ordered Hf0.5Zr0.5C [R-3m], v_Zr^{0} defect, 28-atom supercell by GGA-PBEsol → density of states within about 0.4 eV of the Fermi level 0.296 states/eV per atom
Ru2B3 [P63/mmc], C_B defect (3-fold site), 16.7% C doping by GGA-PBE → density of states within about 0.4 eV of the Fermi level 0.491 states/eV per atom
ordered TiGa0.5Al0.5 [Pmmm], Ta_Ti defect, 25% Ta-doped, +1% (001) epitaxial strain ({100} in tetragonal indexing) by GGA-PBE → density of states within about 0.4 eV of the Fermi level 0.706 states/eV per atom
ordered WTaS1.5Te1.5Se [P3m1] by r²SCAN → density of states within about 0.4 eV of the Fermi level 0.453 states/eV per atom
Al2Ru2LaB [P4/mmm], C_B defect, 25% C doping by DFT-LDA → density of states within about 0.4 eV of the Fermi level 0.396 states/eV per atom
Ta3As2P [Imm2] by GGA-PBEsol → density of states within about 0.4 eV of the Fermi level 0.191 states/eV per atom
HfSeTe [P3m1], neutral Se-on-Te antisite, 27-atom cell by rev-vdW-DF2 → density of states within about 0.4 eV of the Fermi level 0.214 states/eV per atom
RuC2 [Pmmn], v_C^{0} defect, 24-atom supercell by GGA-PBEsol → density of states within about 0.4 eV of the Fermi level 0.468 states/eV per atom